Calculated properties

* decomposition of surface-bound CH3CHCHC to surface-bound CH3CCHC and hydrogen adatom on Ir(100): harmonic transition-state theory on r2SCAN+rVV10//rev-vdW-DF2 (remark: the same calculation in rev-vdW-DF2 missed its lab check on barriers) log10 of the forward rate constant in s⁻¹ (200 °C) 7.6, log10 of the forward rate constant in s⁻¹ (300 °C) 8.5, log10 of the forward rate constant in s⁻¹ (400 °C) 9.2, log10 of the backward rate constant in s⁻¹ (300 °C, per site at unit coverages) 5.2